First-principles data

beta-Si3N4 (P63/m), interstitial Ir, charge +2, spin 1/2, about Ci symmetry, nucleus: N with 3 Si at 1.78 to 1.81 Å and 1 Ir at 2.26 Å, 2.26 Å from the atom with the most spin, mean of 2 alike by DD-PBE0 on HSE06 geometries -> isotropic ¹⁴N hyperfine coupling a 1.99 MHz, axial ¹⁴N hyperfine coupling b (A∥ = a + 2b) 0.34 MHz, quadrupole coupling eQVzz/h of ¹⁴N 0.84 MHz, net spin on the atom (in its Voronoi cell) 0.002 electrons
c-BN, Cu on B's site, charge -1, spin 1/2, about Cs symmetry, nucleus: N with 3 B at 1.49 to 1.51 Å and 1 Cu at 1.81 Å, 1.81 Å from the atom with the most spin, mean of 2 alike by r2SCAN on HSE06 geometries (remark: in a test radical the isotropic part was over 25% off the all-electron value) -> isotropic ¹⁴N hyperfine coupling a 7.28 MHz, axial ¹⁴N hyperfine coupling b (A∥ = a + 2b) 5.60 MHz
wurtzite aluminum nitride, Cr incorporated on the Al sublattice (Cr_Al), charge -2, spin 5/2, about C3v symmetry, nucleus: N with 3 Al at 1.82 Å and 1 Cr at 2.13 Å, 2.13 Å from the atom with the most spin by DFT-HSE06 -> isotropic ¹⁴N hyperfine coupling a -1.46 MHz, axial ¹⁴N hyperfine coupling b (A∥ = a + 2b) -0.27 MHz, quadrupole coupling eQVzz/h of ¹⁴N 0.07 MHz, net spin on the atom (in its Voronoi cell) 0.065 electrons, net s spin on the atom (in its PAW sphere) -0.003 electrons, net p spin on the atom (in its PAW sphere) -0.008 electrons
HfO2 (Pca21), N on O's site next to N on O's site, charge +3, spin 1/2, on the O site with 3 Hf at a mean 2.10 Å and the O site with 4 Hf at a mean 2.18 Å, about C1 symmetry, nucleus: N with 1 N at 1.17 Å and 3 Hf at 2.24 to 2.70 Å, part of the defect and with the most spin by PBEsol on HSE06 geometries (remark: the electron may be partly the host's own) -> isotropic ¹⁴N hyperfine coupling a 3.49 MHz, axial ¹⁴N hyperfine coupling b (A∥ = a + 2b) 21.8 MHz, quadrupole coupling eQVzz/h of ¹⁴N 3.19 MHz, net spin on the atom (in its Voronoi cell) 0.414 electrons
diamond (carbon), Si–N defect pair (Si_C–N_C), charge 0, spin 1/2, about Cs symmetry, nucleus: N with 2 C at 1.44 Å and 1 Si at 1.65 Å, part of the defect, 2.04 Å from the atom with the most spin by r2SCAN on HSE06 geometries (remark: in a test radical the isotropic part was over 25% off the all-electron value) -> isotropic ¹⁴N hyperfine coupling a 91.5 MHz, axial ¹⁴N hyperfine coupling b (A∥ = a + 2b) 9.87 MHz
sinoite (disilicon dinitride oxide), N–C defect pair (N_O–C_N), charge +1, spin 1/2, about C1 symmetry, nucleus: N with 1 C at 1.48 Å and 2 Si at 1.71 to 1.87 Å, part of the defect and with the most spin by PBEsol on HSE06 geometries -> isotropic ¹⁴N hyperfine coupling a 11.3 MHz, axial ¹⁴N hyperfine coupling b (A∥ = a + 2b) 19.6 MHz, quadrupole coupling eQVzz/h of ¹⁴N -2.91 MHz, net spin on the atom (in its Voronoi cell) 0.389 electrons
hexagonal gallium nitride, In–Ca defect pair (In_Ga–Ca_Ga), charge 0, spin 1/2, about C1 symmetry, nucleus: N with 4 Ga at 1.92 to 1.96 Å, 2.88 Å from the atom with the most spin by PBEsol on HSE06 geometries -> isotropic ¹⁴N hyperfine coupling a 2.02 MHz, axial ¹⁴N hyperfine coupling b (A∥ = a + 2b) 3.15 MHz, quadrupole coupling eQVzz/h of ¹⁴N 0.25 MHz, net spin on the atom (in its Voronoi cell) 0.059 electrons
alpha-quartz GeO2 (P3121), N on O's site next to Y on Ge's site, charge +1, spin 1/2, about C1 symmetry, nucleus: N with 1 O at 1.33 Å, 1 Ge at 1.89 Å and 1 Y at 2.37 Å, part of the defect and with the most spin by PBEsol on HSE06 geometries (remark: a lower, rearranged state exists) -> isotropic ¹⁴N hyperfine coupling a 15.8 MHz, axial ¹⁴N hyperfine coupling b (A∥ = a + 2b) 32.0 MHz, net spin on the atom (in its Voronoi cell) 0.632 electrons
cassiterite (tin dioxide), N–F defect pair (N_O–F_O), charge +1, spin 1/2, about C2v symmetry, nucleus: N with 3 Sn at 2.09 to 2.15 Å, part of the defect and with the most spin by r2SCAN on HSE06 geometries (remark: in a test radical the isotropic part was over 25% off the all-electron value) -> isotropic ¹⁴N hyperfine coupling a 60.2 MHz, axial ¹⁴N hyperfine coupling b (A∥ = a + 2b) 41.6 MHz